DFT results

crystal & system & functional & remark & ω$_{harm}$ [1/cm] \\
\hline
α-cristobalite SiO2(101) with 4.9 single silanols per nm² & band of the O-C stretch of CH2 bonded to C and O (the highest in wavenumber of 3 such; one mode per cell) at the reacting site after the step O-H* + Hf(OEt)4 → O-Hf(OEt)3* + EtOH, 1.6 nm² cell & r²SCAN+rVV10 & such values missed their lab check in r2SCAN+rVV10; the product may have lower forms & 1185 \\
Si(100)-(2×1), with one H on each dimer atom & band of the bend of BH bonded to B and Si (the higher in wavenumber of 2 such; one mode per cell) at the reacting site after the step Si-H* + B2H6 → Si-B2H5* + H2, 1.2 nm² cell & r²SCAN+rVV10 & the product may have lower forms & 1008 \\
amorphous Si3N4 with 4.3 NH2 and 4.3 NH per nm² & band of the bend of NH bonded to Hf and two Si (the lower in wavenumber of 2 such; one mode per cell) at the reacting site after the step N-H* + Hf(NMe2)4 → N-Hf(NMe2)3* + HNMe2, 1.2 nm² cell & rev-vdW-DF2 & such values missed their lab check in r2SCAN+rVV10; one small patch, and a learned potential made the glass; the product may have lower forms & 946 \\